First-principles data

Q: What does transition-state theory on optB88-vdW//r²SCAN+rVV10 give for the reaction C2H5O* + H2O → EtOH + OH* at a full inhibitor layer of ethanol (bound by EtOH → C2H5O* + ½ H2; 5.9 per nm²) on bare molybdenum(110) (10 Pa gas pressure, 1.54 nm² cell) (remark: r2SCAN+rVV10 missed its lab check on layers' densities and losses; the reference surface relaxed to a lower form)?
A: The Arrhenius activation energy of desorption of the gaseous product (250 °C) is 0.79 eV and the log10 of the rate constant of desorption of the gaseous product in s⁻¹ (250 °C) is 10.2.

Q: What does PBEsol on HSE06 geometries give for the complex formed by a zinc-site vacancy and substitutional magnesium on the zinc site (VZn–MgZn) in monoclinic indium gallium zinc oxide (InGaZnO₄) (space group P2/m, #10) (Ga and Zn ordered in rows, charge -1, spin 1/2, about C1 symmetry, nucleus: Zn with 4 O at 1.97 to 1.99 Å, 1.99 Å from the atom with the most spin) (remark: this charge is never the stable one)?
A: The quadrupole coupling eQVzz/h of ⁶⁷Zn is 8.13 MHz and the net spin on the atom (in its Voronoi cell) is 0.009 electrons.

Q: What does r²SCAN with semicore states give for an O atom (bonded to 3 Ga at 1.81 to 1.99 Å) in a-Ga₂O₃ (sample 3, generated by quenching, no defect introduced) (remark: such values missed their lab check; a learned potential made the glass)?
A: The quadrupole coupling C_Q of ¹⁷O is 6.67 MHz.

Task: estimate the GGA-PBEsol result for pseudomorphic Re on Ti(0001) (remark: the same calculation in r2SCAN+rVV10 missed its lab check on wetting; the slab's magnetism may be an artefact; a layer relaxed to another structure in this method).
Answer: energy per atom to add monolayer 3 from the unstrained bulk metal 0.28 eV